Calculated properties

r2SCAN meta-GGA predicts that an extra Be atom in organosilicate glass (SiCOH) with two methyl groups to three Si (mean over cells' lowest sites) (remark: not checked against measurements; the glass is a bond-switching model) has a transition level above valence band (+2/0) of 2.73 eV.

DD-r2SCAN gives Al on Sc's site next to F on O's site in cubic Sc2O3 in Ia-3 (in its lowest form at each charge) (remark: not checked against measurements) a transition level above valence band (+1/0) of 5.92 eV, a pressure coefficient of the transition level's height above the valence band (+1/0) of 7 meV/GPa and a pressure coefficient of the transition level's depth below the conduction band (+1/0) of 1 meV/GPa.

r2SCAN+rVV10 with HSE06 band edges + a hydrogenic model with r2SCAN's band mass predicts that the point defect Mgᵢ in alpha-bismuth selenide (remark: a lower state may be missing; spin-orbit coupling matters here, and is left out; this method missed its lab check) has a transition level above valence band (+2/+1) of 0.80 eV, a transition level below conduction band (+2/+1) of 0.00 eV, a transition level above valence band (+1/0) of 0.81 eV and a transition level below conduction band (+1/0) of 0.00 eV.

r2SCAN with HSE06 band edges predicts that the point defect P(O) in magnesium aluminate spinel in Fd-3m (remark: an unsure finite-size correction; the host's gap may be too narrow; this method missed its lab check) has a transition level above valence band (+3/+1) of 2.60 eV and a transition level below conduction band (+3/+1) of 4.58 eV.

HSE06 hybrid DFT predicts that C on Al's site next to a vacancy of O in α-Al2O3 in R-3c (net spin 1 μB at charge -2 and 0 μB at charge -3, in a metastable form at charge -2) (remark: it has rearranged away from the named sites; the same atoms are lower as another defect; one charge is never the lowest (negative U)) has a transition level above valence band (-2/-3) of 2.77 eV and a transition level below conduction band (-2/-3) of 5.34 eV.

HISS predicts that the (Si(Ga)–V(Ga)) defect complex in hexagonal gallium nitride (net spin 2 μB at charge 0 and 1 μB at charge -1) (remark: the spin is unsure; this method missed its lab check) has a transition level above valence band (0/-1) of 1.93 eV and a transition level below conduction band (0/-1) of 2.13 eV.

HISS predicts that the point defect Tc(Si) in β-silicon nitride (net spin 2 μB at charge -3 and 3 μB at charge -4, in a metastable form at charge -3) (remark: one charge is never the lowest (negative U); an unsure charge correction; this method missed its lab check) has a transition level above valence band (-3/-4) of 3.97 eV and a transition level below conduction band (-3/-4) of 2.66 eV.

DD-RSH-CAM gives Na on Dy's site in Dy2O3 in Ia-3 (on the 8a site with 6 O neighbours at a mean 2.28 Å) (remark: the host's gap may be too wide; 4f levels left out) a transition level above valence band (+3/+2) of 0.93 eV, a transition level below conduction band (+3/+2) of 5.79 eV, a transition level above valence band (+2/-1) of 1.92 eV, a transition level below conduction band (+2/-1) of 4.81 eV, a transition level above valence band (-1/-2) of 2.29 eV and a transition level below conduction band (-1/-2) of 4.43 eV.

HISS gives Al on Ga's site next to Li on Zn's site in InGaZnO4 in P2/m (with its cations ordered, net spin 2 μB at charge +1 and 1 μB at charge 0) (remark: the pair isn't bound at some charges; this method missed its lab check) a transition level above valence band (+1/0) of 0.77 eV and a transition level below conduction band (+1/0) of 3.28 eV.

r2SCAN meta-GGA gives palladium interstitial in hydrogenated silicon nitride glass (SiN:H), 20 at.% hydrogen (mean over cells' lowest sites) (remark: not checked against measurements; the glass is a bond-switching model; the guest binds to a flaw of the glass in some cells) a transition level above valence band (+2/+1) of 0.69 eV, a transition level above valence band (+1/0) of 1.05 eV and a transition level above valence band (0/-1) of 2.95 eV.

DD-r2SCAN predicts that the point defect Al(As) in zinc blende aluminum arsenide (net spin 2 μB at charge 0 and 1 μB at charge -1) has a transition level above valence band (0/-1) of 1.28 eV and a transition level below conduction band (0/-1) of 1.07 eV.

DD-RSH-CAM predicts that the point defect B(In) in monoclinic ordered In₀.₁₂₅Al₀.₈₇₅N in Cm (an ordered alloy) has a transition level above valence band (+1/0) of 1.35 eV and a transition level below conduction band (+1/0) of 3.87 eV.